DFT results

With rev-vdW-DF2, we obtain for Al(N(CH3)2) adsorbed on Al-terminated Ni2Al3(10-11) a shortest bond from adsorbate Al to surface Al of 2.57 Å, a shortest bond from adsorbate N to surface Al of 2.02 Å, a Al-N bond length within the adsorbate of 2.01 Å and a C-N bond length within the adsorbate of 1.48 Å.